DFT results

Ca2SnTe3 [P-3m1] by evGW0@PBEsol → calculated direct band gap 1.946 eV
AgHf<sub>2</sub>N<sub>3</sub> (silver hafnium nitride) [#164], constrained to the NaHf<sub>2</sub>N<sub>3</sub> lattice by HSE06 hybrid DFT → calculated direct band gap 3.201 eV
Mg<sub>8</sub>TiSi<sub>3</sub>O<sub>16</sub> [#6] by evGW0@r²SCAN → calculated direct band gap 8.354 eV
CdAl<sub>4</sub>Sb<sub>4</sub>Se [#160], +2.4% [11-20] uniaxial strain by HSE06 hybrid DFT → calculated direct band gap 1.447 eV, ΔE vs. the undeformed cell 3.955 meV/atom, uniaxial stress σ (positive in tension) 1.821 GPa
C<sub>51</sub>H<sub>33</sub>Cl<sub>3</sub>O<sub>4</sub>S<sub>4</sub> [#1] by DD-RSH-CAM → calculated direct band gap 4.978 eV
BaCdS<sub>2</sub>O<sub>8</sub> [#148], constrained to the BaMnS<sub>2</sub>O<sub>8</sub> lattice by r2SCAN meta-GGA → calculated direct band gap 5.621 eV
PbSnS<sub>2</sub> (lead tin sulfide) [#38] by v2-sregTM → calculated direct band gap 1.026 eV
C<sub>4</sub>Si [#160], +1.2% [0001] uniaxial strain by HSE06 hybrid DFT → calculated direct band gap 4.263 eV
ZnHgSSe [#156], -1.5% equibiaxial strain in (10-10) by HSE06 hybrid DFT → calculated direct band gap 1.239 eV, directional harmonic mean hole mass ⟨1/m<sub>h</sub>*⟩⁻¹ 0.286 m_0, ΔE vs. the undeformed cell 3.596 meV/atom, direction-averaged in-plane stress σ<sub>ip</sub> (positive for tension) -1.479 GPa
lithium azide [#166] by evGW0@r²SCAN → calculated direct band gap 7.985 eV
La<sub>2</sub>Nb<sub>2</sub>SiO<sub>9</sub> [#12] by HSE06 hybrid DFT → calculated direct band gap 1.146 eV
C<sub>14</sub>H<sub>14</sub>B<sub>2</sub>N<sub>2</sub>O<sub>12</sub>Pt [#2], P = 4.5 GPa by HSE06+D3(BJ) → calculated direct band gap 2.607 eV
fcc Rn, R-3m starting geometry by HSE06+D3 → calculated direct band gap 6.067 eV, polycrystalline shear modulus in the Voigt-Reuss-Hill approximation 0.94 GPa, VRH-averaged elastic modulus E 2.39 GPa, elastic stiffness c11 2.42 GPa, elastic stiffness c12 1.37 GPa, elastic stiffness c44 1.40 GPa
phenacite-type trigermanium tetranitride, +2% equibiaxial strain in (11-20) by HSE06 hybrid DFT → calculated direct band gap 3.579 eV, directional harmonic mean hole mass ⟨1/m<sub>h</sub>*⟩⁻¹ 1.524 m_0, ΔE vs. the undeformed cell 10.91 meV/atom, direction-averaged in-plane stress σ<sub>ip</sub> (positive for tension) 7.158 GPa
Mg<sub>2</sub>Cd<sub>4</sub>Se<sub>2</sub>S<sub>3</sub>Te [#8], applied [100]–[010] shear of +5.4% by GW (G₀W₀@r²SCAN) → calculated direct band gap 2.143 eV
C<sub>26</sub>H<sub>26</sub>S<sub>2</sub> [#2], P = 3 GPa by HSE06+D3(BJ) (remark: doubtful: the cell isn't fully relaxed) → calculated direct band gap 2.938 eV, directional harmonic mean hole mass ⟨1/m<sub>h</sub>*⟩⁻¹ 1.292 m_0